DFT results

compound; symmetry; system; method; remark; result
Al3PAs2; I-4m2; -; MN15; -; calculated minimum direct band gap 3.805 eV
CO2; C2/c; at 1.5 GPa; LDA; -; CBM effective mass 0.71 m_e
SrCaOsH6; F-43m; -; MACE-MPA-0 (machine-learned potential); -; "isotropic shear modulus μ (Hill approximation) 38.85 GPa; Young's modulus (Voigt–Reuss–Hill average) 95.83 GPa; elastic tensor component C11 120.8 GPa; elastic tensor component C12 29.43 GPa; elastic tensor component C44 34.88 GPa; isotropic Poisson ratio (VRH) 0.233"
Rb2BaIrO4; I-4m2; on the lattice of K2BaIrO4; PBEsol; -; magnetic moment 0.00 μB/atom
Cu5Zn4In; P4/mmm; +0.8% uniaxial strain along [110]; r2SCAN; -; "unit cell dimension a 3.035 Å; lattice parameter c 14.45 Å; density 8.661 g/cm^3; ⟨dNN⟩ 2.558 Å; shortest center-to-vertex distance in the In coordination polyhedron 2.779 Å; longest In bond length in the first coordination shell 3.113 Å"
YGaSiGe; P4/mmm; -; r2SCAN; -; enthalpy of formation -0.36 eV/atom
Hf4InGa; Cmmm; -; r2SCAN; -; N(E) within ~0.2 eV of EF 0.360 states/eV per atom
IrHgS4; P2/m; -; r2SCAN; -; mean distance between the mercury site and the 4 closest atoms 2.566 Å
KBaAgHfS4; P-42c; -; PBEsol; -; volume 26.5 Å3/atom
RuNi3Ge2Si2; Amm2; -; r2SCAN; -; volume 12.6 Å3/atom
Mg2HgZnSe3S; Cm; at 3 GPa; r2SCAN; -; orientationally averaged effective hole mass (harmonic average) 0.391 m_e
RbYBiH; R3m; -; HSE06; doubtful; orientationally averaged effective hole mass (harmonic average) 1.441 m_e